DFT results

crystal & symmetry & case & functional & remark & result \\
\hline
MgSnGe2O6 & R3 & - & DFT (LDA) & - & heat of formation -1.94 eV per atom \\
ZnAlAsSe & R3m & - & HSE12s & - & calculated smallest valence-to-conduction band gap at the same k-point 2.516 eV; hole effective mass m$_h$* harmonically averaged over directions 0.284 m_e \\
Fe2Ni & Cmcm & - & DFT-PBEsol & - & heat of formation 0.02 eV per atom \\
CsNa$_2$F$_3$ (010) & Immm & 11.4-Å-thick slab & DFT-HSE06 & - & ⟨d$_{NN}$⟩ 2.365 Å; film thickness t from the outermost nuclear positions 9.195 Å; shortest interatomic distance d$_{min}$ 2.185 Å \\
Ti$_3$Ni$_4$Ge$_2$SnSi & Imm2 & - & DFT-PBEsol & - & heat of formation -0.60 eV per atom \\
MgCu$_3$Zn$_9$ & P$\bar{1}$ & neutral vacant copper site ($\mathrm{Va_{Cu}}$) (next to 10 Zn), 26-atom cell, chemical potentials of the pure elements & DFT (LDA) & doubtful: it includes the strain energy of another functional's geometry & E$_f$ 1.47 eV \\
orthorhombic potassium niobate & - & substitutional tantalum impurity at the niobium site ($\mathrm{Ta_{Nb}}$), substitution level 1/8 & DFT-HSE06 & - & calculated width of the largest electronic gap close to E$_F$ 3.592 eV; calculated occupied-unoccupied gap 3.592 eV \\
LaZr$_2$Ir$_2$ & I4/mmm & - & DFT-HSE06 & - & calculated energy band gap 0.00 eV \\